| compound | symmetry | method | result |
|---|---|---|---|
| CsTl5O8 | C2/m | DFT (r2SCAN) | hole mass (at 7° from the normal to the bc plane) 2.7 m_e; hole mass (along b) 4.7 m_e; hole mass (at 7° from c) 7.5 m_e |
| LaZn₂PN₄ | I4̄2m | DFT (r2SCAN) | hole mass (in the ab plane) 0.93 m_e; hole mass (along c) 0.83 m_e |
| Ba₂ThPoO₆ | R3̄ | DFT (r2SCAN) | hole mass (in the ab plane) 0.66 m_e; hole mass (along c) 0.63 m_e |
| BaPbCl4 | P4/mmm | r2SCAN+rVV10 | hole mass (in the ab plane) 1.4 m_e; hole mass (along c) 1.8 m_e |
| C20H24N2O14Rb2 | P-1 | r2SCAN+rVV10 | hole mass (at 14° from the normal to the bc plane) 0.88 m_e; hole mass (at 12° from b) 1.8 m_e |
| C₄H₂Cl₂O₃ | P1̄ | r2SCAN+rVV10 | hole mass (at 3° from a) 2.2 m_e; hole mass (at 7° from b) 9.2 m_e; hole mass (at 7° from the normal to the ab plane) 19 m_e |
| C₁₄H₁₁N₂NdO₁₁ | P1̄ | r2SCAN+rVV10 | hole mass (at 11° from a) 4.5 m_e; hole mass (at 14° from [01−1]) 22 m_e; hole mass (at 14° from [011]) 31 m_e |
| CaPtH3 | C2/c | DFT (r2SCAN) | hole mass (at 13° from the normal to the ab plane) 0.59 m_e; hole mass (along b) 0.95 m_e; hole mass (at 13° from a) 1.8 m_e |
| CdPa₂O₆ | Immm | DFT (r2SCAN) | hole mass (along b) 0.74 m_e; hole mass (along c) 1.4 m_e; hole mass (along a) 2.4 m_e |
| Ba₂GeTe₅ | Cm | r2SCAN+rVV10 | hole mass (along b) 0.12 m_e; hole mass (at 4° from a) 0.63 m_e; hole mass (at 4° from the normal to the ab plane) 4.0 m_e |
| C₂₄H₂₂N₄O₈S₂ | P1̄ | r2SCAN+rVV10 | hole mass (at 5° from b) 16 m_e |
| C₁₉H₁₅F₃N₂ | P1̄ | r2SCAN+rVV10 | hole mass (at 32° from [111]) 4.3 m_e; hole mass (at 15° from [1−1−1]) 8.8 m_e |
| Au₂SeCl₂ | P1̄ | r2SCAN+rVV10 | hole mass (at 35° from [1−11]) 0.32 m_e; hole mass (at 2° from [110]) 0.63 m_e; hole mass (at 18° from the normal to the ab plane) 4.5 m_e |
| barium zinc oxide | Pna2₁ | DFT (r2SCAN) | hole mass (along c) 4.5 m_e; hole mass (along a) 6.8 m_e; hole mass (along b) 8.3 m_e |
| (NH₄)₂CuBr₄·2H₂O | P4₂/mnm | r2SCAN+rVV10 | hole mass (in the ab plane) 1.4 m_e; hole mass (along c) 2.5 m_e |
| C₅H₆N₄O₃ | P2₁/c | r2SCAN+rVV10 | hole mass (along c) 1.8 m_e |
| K2CeMgS4 | P2/m | r2SCAN+rVV10 | hole mass (at 7° from a) 1.4 m_e; hole mass (at 7° from the normal to the ab plane) 4.7 m_e; hole mass (along b) 5.9 m_e |
| Ba₂La₂CoTe₂O₁₂ | R3̄ | r2SCAN+U | hole mass (in the ab plane) 5.6 m_e |
| Fe2SnBr6Cl2 | P-3 | r2SCAN+U+rVV10 | hole mass (in the ab plane) 4.8 m_e; hole mass (along c) 3.5 m_e |
| Li₂GdDyF₈ | I4̄ | DFT (r2SCAN) | hole mass (in the ab plane) 24 m_e; hole mass (along c) 21 m_e |
| K₂CdGe₂O₆ | C222₁ | DFT (r2SCAN) | hole mass (along c) 1.6 m_e; hole mass (along a) 6.1 m_e; hole mass (along b) 7.0 m_e |
| YNpO₄(OH)₂ | P1̄ | DFT (r2SCAN) | hole mass (at 9° from [01−1]) 1.4 m_e; hole mass (at 23° from the normal to the bc plane) 3.6 m_e; hole mass (at 9° from [111]) 12 m_e |
| NH₄BH₄ | Pma2 | r2SCAN+rVV10 | hole mass (along c) 0.56 m_e; hole mass (along a) 9.2 m_e; hole mass (along b) 15 m_e |
| K₂ThGeTe₄ | P2/m | r2SCAN+rVV10 | hole mass (along b) 0.82 m_e; hole mass (at 2° from a) 0.98 m_e; hole mass (at 2° from the normal to the ab plane) 11 m_e |